reaction Ni(Cp)* + H* → Ni* + CpH* on Al-terminated NiAl(100) | r²SCAN+rVV10//rev-vdW-DF2 (remark: this method puts whole depositions too far uphill) | reaction energy at infinite separation of the adsorbed species 0.48 eV
reaction Hf(HN(CH3)2)(N(CH3)2)(NH2)* → Hf(N(CH3)2)(NH2)* + HN(CH3)2* on Hf/N-terminated HfN(100) | optB88-vdW//rev-vdW-DF2 (remark: this method puts whole depositions too far uphill) | reaction energy at infinite separation of the adsorbed species -0.15 eV